Task: estimate the HSE06 result for Li₂BaCrO₄ (I4̄2m) (on the lattice of Li2SrCrO4).
Answer: net magnetization 0.25 Bohr magnetons per atom

Task: estimate the GGA-PBEsol result for Ni3Fe4 (I4/mmm).
Answer: net magnetization 1.76 Bohr magnetons per atom

Task: estimate the WC result for VCo₇ (P6̄m2) (remark: doubtful).
Answer: net magnetization 0.96 Bohr magnetons per atom

Q: What does LDA give for V2FeCo (P4/mmm) (on the lattice of Ti2FeCo)?
A: The net magnetization is 0.63 Bohr magnetons per atom.

Q: What does AM05 give for TiMn₄In (F4̄3m) (remark: doubtful)?
A: The net magnetization is 1.49 Bohr magnetons per atom.

Task: estimate the r²SCAN result for MoPt₃ (Pm3̄m) (+1.5% biaxial strain in the (001) plane).
Answer: net magnetization 0.53 Bohr magnetons per atom

Q: What does HSE06 give for MnSnPb (Ima2)?
A: The net magnetization is 1.37 Bohr magnetons per atom.

Q: What does r²SCAN give for Co₃CuPtNi₃ (Fmmm)?
A: The net magnetization is 1.01 Bohr magnetons per atom.

Task: estimate the GGA-PBEsol result for Tl₂CaMn₂Te₄ (C2/m).
Answer: net magnetization 0.00 Bohr magnetons per atom

Task: estimate the GGA-PBEsol result for Pd₂Co₃Ni₂ (R3m) (-1% biaxial strain in the (11-20) plane).
Answer: net magnetization 1.04 Bohr magnetons per atom

Q: What does HSE06 give for Zr₂V₂S₇Se (Cm) (on the lattice of Zr2Sn2S7Se)?
A: The net magnetization is 0.17 Bohr magnetons per atom.

Task: estimate the LDA result for Rb2MnBr4 (I4/mmm) (on the lattice of Rb2MnCl4).
Answer: net magnetization 0.67 Bohr magnetons per atom

Task: estimate the r²SCAN result for FeRhPtAu₅ (Pmm2).
Answer: net magnetization 0.56 Bohr magnetons per atom

Q: What does LAK give for VPt₇ (Fm3̄m) (at 8 GPa) (remark: doubtful)?
A: The net magnetization is 0.12 Bohr magnetons per atom.

Q: What does mBEEF give for Mg₆MnAs₂ (P6̄2m) (P-62m order with 42% unlike pairs) (remark: not the ground state)?
A: The net magnetization is 0.41 Bohr magnetons per atom.

Q: What does GGA-PBEsol give for RuGaO₄ (P2₁/c)?
A: The net magnetization is 0.11 Bohr magnetons per atom.

Task: estimate the BEEF-vdW result for Co₄Pd₄PtNi₄ (I4/m).
Answer: net magnetization 0.90 Bohr magnetons per atom

Task: estimate the GGA-PBEsol result for MnZn₂WO₆ (P1) (spins 120° spiral).
Answer: net magnetization 0.00 Bohr magnetons per atom

Task: estimate the MS2 result for fcc Fe (Fm-3m) (-1.5% uniaxial strain along [110]).
Answer: net magnetization 2.53 Bohr magnetons per atom
When Fe (fcc, Fm-3m) is measured, the saturation moment per atom is 2.5 μB (film, metastable fcc, epitaxial, high-spin, lattice constant 3.65 A).

Task: estimate the GGA-PBEsol result for CrPd₂Rh (P4/mmm).
Answer: net magnetization 0.48 Bohr magnetons per atom

Q: What does PBEsol+SOC give for RhCo₃Ni₂Al₆ (I4/mmm)?
A: The net magnetization is 0.06 Bohr magnetons per atom.

Task: estimate the WC result for B2 NiMn (Pm3̄m) (-2% uniaxial strain along [001]).
Answer: net magnetization 2.14 Bohr magnetons per atom

Q: What does HISS give for YMn₃Al₃GaO₁₂ (R3̄) (spins parallel)?
A: The net magnetization is 0.60 Bohr magnetons per atom.

Q: What does SCAN give for VHf2NbO8 (Cmm2)?
A: The net magnetization is 0.17 Bohr magnetons per atom.

Q: What does GGA-PBEsol give for CsNiRhCl6 (P-31m) (+3% shear strain between [11-20] and [1-100]) (remark: doubtful)?
A: The net magnetization is 0.22 Bohr magnetons per atom.

Q: What does TASK give for CsCr₅Se₈ (C2/m)?
A: The net magnetization is 1.07 Bohr magnetons per atom.

Q: What does SOGGA give for ZrNi4Sb (F-43m) (+2.4% biaxial strain in the (001) plane)?
A: The net magnetization is 0.15 Bohr magnetons per atom.

Task: estimate the GGA-PBEsol result for L12 VPd₃ (+1% biaxial strain in the (001) plane, other dimensions held).
Answer: net magnetization 0.31 Bohr magnetons per atom

Q: What does PBEsol+SOC give for Bi2FeScO6 (P4/mmm)?
A: The net magnetization is 0.20 Bohr magnetons per atom.

Q: What does GGA-PBEsol give for RuCo8 (I4/mmm)?
A: The net magnetization is 1.51 Bohr magnetons per atom.

Task: estimate the LDA result for Zr2VAl3 (R-3m) (spins alternating (10-11) planes).
Answer: net magnetization 0.00 Bohr magnetons per atom

Task: estimate the PBEsol+U result for BaCuCrF₆ (C2).
Answer: net magnetization 0.33 Bohr magnetons per atom